1. Br5PuY in P21/m: r2SCAN+rVV10 formation enthalpy -2.01 eV/atom
2. 4H-CSi, Nb_C, at (0, 0, 0.19), Wyckoff 2a: r2SCAN with HSE06 band edges number of singly occupied orbitals in the +2 charge state 1, number of singly occupied orbitals in the +1 charge state 0.00, number of singly occupied orbitals in the 0 charge state 1, number of singly occupied orbitals in the -1 charge state 0.00
3. Bi4O12Ti3 in Pc, N_O, at (0.36, 0.48, 1.0), Wyckoff 2a: r2SCAN with HSE06 band edges charge-state transition level (3+/2+) referenced to the VBM 0.89 eV, charge-state transition level (3+/2+) under the CBM 2.94 eV
4. (031) Hf2In3Ir2Ti surface in Amm2, a half-occupied layer of In termination above In: r²SCAN WF 4.06 eV
5. ordered GeTe0.5Se0.5 in Pm, Te_Ge, Wyckoff position 1b at (0.46, 0.5, 0.47), most favourable chemical potential limit for the defect: r2SCAN+rVV10 with HSE06 band edges (remark: further charges may be stable) defect formation energy of the +2 charge state for EF at the valence band edge 1.46 eV, defect formation energy of the 0 charge state for EF at the valence band edge 0.72 eV
6. delta-AuSn in P63/mmc, dilute Ge impurity: r²SCAN (remark: it replaces Sn) heat of solution ΔH_sol at the solubility limit 0.34 eV, solute-induced volume change -6.2 Å³ per solute atom
7. Y2Ni2In in P4/mbm, (201) surface, ending in Ni over Y: r²SCAN WF 3.53 eV
8. orthorhombic Bi2O9SrTa2 in Cmc21, V_Bi: HSE06 (remark: further charges may be stable) charge-state transition level (3+/2+) referenced to the VBM 0.02 eV, charge-state transition level (3+/2+) under the CBM 3.75 eV, charge-state transition level (2+/+) referenced to the VBM 1.05 eV, charge-state transition level (2+/+) under the CBM 2.72 eV, charge-state transition level (+/3-) referenced to the VBM 1.49 eV, charge-state transition level (+/3-) under the CBM 2.28 eV
9. ordered Cd0.75Zn0.25O in Pmn21, Pm_Cd, at (0, 0.16, 0), Wyckoff 2a: HSE06 (remark: further charges may be stable; 4f levels left out) charge-state transition level (+/0) referenced to the VBM 1.29 eV, charge-state transition level (+/0) under the CBM 0.01 eV
10. (10-2) HfO6Se2 surface in P21/c, O termination above O and O, from the bulk band edges: HSE06 ionization potential (IP) 8.98 eV
11. ordered Ge0.4375Si0.5625 in Pm, self-trapped hole (STH): r²SCAN (remark: no self-trapped carrier was found) self-trapping energy 0.00 eV
12. CaF2 in Fm-3m, La on Ca's site: HSE06 charge-state transition level (+/0) referenced to the VBM 8.61 eV, charge-state transition level (+/0) under the CBM 0.84 eV
13. (100) AlScSe5Sr2 surface in Cmc21, AlScSe5Sr2 termination above AlScSe5Sr2, from the bulk band edges: HSE06 EA 3.06 eV
14. I3O9Sm in P21/c, Ca_Sm, at the chemical potentials of the host's decomposition phases: r2SCAN with HSE06 band edges defect formation energy of the +1 charge state for EF at the valence band edge 1.56 eV, defect formation energy of the 0 charge state for EF at the valence band edge 1.76 eV, defect formation energy of the -1 charge state for EF at the valence band edge 2.89 eV
15. BiMgSbSr2 in Cmc21, Bi_Sb, defect formation energy minimized over growth conditions: r2SCAN+rVV10 with HSE06 band edges midgap formation energy 0.08 eV
16. Ba2MnTaO6 in I4/mmm, (001) surface, ending in O over 2 Ba, from the bulk band edges: HSE06 ionization potential (IP) 3.92 eV
17. (11-1) AgAsBaS3 surface in C2/m, a half-occupied layer of S termination above As: r2SCAN+rVV10 shift of the outer S atoms toward the vacuum, relative to the slab midplane -0.16 Å
18. AgO14P4V2 in P-1: r²SCAN P–O nearest-neighbor distance 1.50 Å, V–O nearest-neighbor distance 1.89 Å, Ag–O nearest-neighbor distance 2.32 Å
19. Ruddlesden–Popper O7Sr3Ti2 in I4/mmm, Li_Sr, reduced coordinates (0, 0, 0.18), position 4e: DD-RSH-CAM (remark: further charges may be stable) charge-state transition level (2+/-) referenced to the VBM 1.79 eV, charge-state transition level (2+/-) under the CBM 2.88 eV
20. BaCuTaS4 in P21/m, (11-2) surface, ending in CuS over BaS: r2SCAN+rVV10 mean in-plane tensile surface stress 0.8 N/m
21. brannerite-type MgO6V2, Cl_O, 4i, frac. coords. 0.35 0 0.89, growth conditions minimizing the defect's E_form: r2SCAN with HSE06 band edges midgap formation energy 0.79 eV
22. (101) ordered ZnSn0.5Si0.5P2 surface in I-4, a half-occupied layer of Zn termination above P: r²SCAN mean specific surface energy 1.05 J/m2, average isotropic surface stress (positive = tensile) 1.3 N/m
23. (40-1) AgCuTe3Zr surface in C2/m, Te termination above Cu and Te, from the bulk band edges: r2SCAN+rVV10 EA 4.49 eV
24. (100) CN2OSn2 surface in Pccn, a half-occupied layer of N termination above a half-occupied layer of C, Sn, a half-occupied layer of N and O, from the bulk band edges: r²SCAN ionization potential (IP) 5.16 eV